Simulation summary

Task: estimate the PBE result for the (11-20) surface of In2CO (P3m1) (3.7 Å film).
Answer: ionization potential 5.1 eV

Task: estimate the r2SCAN result for Al5GaN4As2 (P31m).
Answer: V/N 14 Å³/atom

Task: estimate the r2SCAN+D3(BJ) result for a 2D form of 1T-HfS2 (P-3m1) (2 monolayers).
Answer: cleavage energy 0.3 J m⁻²

Q: What does r2SCAN give for the (010) surface of Na3In2CoO6 (C2/m) (9.4 Å film)?
A: The avg. NN distance rNN is 2.083 angstrom, the film thickness (nucleus to nucleus) is 7.762 angstrom and the shortest interatomic distance is 1.938 angstrom.

Q: What does PBE give for a (110)-oriented surface of AlN (F-43m) (slab thickness = 10.8 Å)?
A: The ionization potential is 5.5 eV.
Experiment gives AlN (P63mc) an ionisation energy of 9.5 eV (air-exposed epitaxial film, unchanged after sputter and anneal, synchrotron ARUPS).

Q: What does PBEsol give for Cd substituting for Al in zinc-blende AlP (F-43m) (1 in 16)?
A: The unit-cell edge length a is 5.491 angstrom, the ⟨dNN⟩ (dopant site, 4-fold coordination) is 2.509 angstrom and the volumetric strain based on volume per atom is 1.109 %.

Task: estimate the HSE06 result for substitutional F on the O site (next to 2 Mn) in Ba2MnFeO6 (P4/mmm) (dopant: F, 16.7%).
Answer: total spin magnetic moment of the cell 8 μ_B and highest spin magnetic moment among all atomic sites 3.675 μ_B

Task: estimate the SevenNet-l3i5 (machine-learned potential) result for Fe3C2 (I4/mmm) (remark: doubtful: it relaxed to a cell whose proportions differ from the given one's by over 8%).
Answer: enthalpy of formation 0.2 eV/atom

Q: What does r2SCAN give for a (100)-oriented surface of C54 TiGe2 (slab thickness = 5.0 Å)?
A: The WF is 4.0 eV.

Q: What does PBEsol give for a (11-20)-oriented surface of GaAl2P2As (P3m1) (slab thickness = 5.9 Å)?
A: The calculated direct band gap is 0.439 eV.

Q: What does GFN1-xTB (tight binding) give for a neutral vacancy on the Si sublattice (site 2 of 3) in Si5C (I-4m2) (supercell size: 54 atoms)?
A: The near-Fermi-level density of states (DOS, window half-width ≈ 0.4 eV) is 0.149 states/eV per atom.

Task: estimate the mBJ result for substitutional As on the Se site (next to 3 Co and 1 Cu) in CuCo4AlSe8 (F-43m) (dopant: As, 12.5%) (remark: doubtful).
Answer: total spin magnetic moment of the cell 0.396 μ_B and highest spin magnetic moment among all atomic sites 0.089 μ_B